First-principles data

## Cs₃VTe₄ in Pnma, orthorhombic
r2SCAN+rVV10 results
formation energy: -1.0 eV/atom

## Ba₄Sc₂Zr₂O₁₁ in P4/mmm, tetragonal
HSE results
calculated smallest direct band-gap energy E_g,dir: 3.22 eV

## Ti₃CN₂ in Immm, orthorhombic
r²SCAN results
calculated electronic band gap: 0.0 eV

## MnP-type NiGe(210) slab, no spin
r²SCAN results
electron work function: 5.0 eV

## NaMg₂Zr₂TaN₆ in Fddd, orthorhombic
r²SCAN results
volumetric mass density: 6.35 g/cm3
energy relative to competing phases: 51 meV atom⁻¹
crystal binding energy relative to isolated atoms: 5.79 eV/atom

## Na₂LaInPb₄(103) slab in I4/mmm, tetragonal
r2SCAN+rVV10 results
surface energy: 0.6 J/m²

## Tl₃GaTe₄(321) slab in I4̄2m, tetragonal
r2SCAN+rVV10 results
surface energy: 0.4 J/m²

## Hf4GaGe in I422, (112) surface
r²SCAN results
surface energy: 2.1 J/m²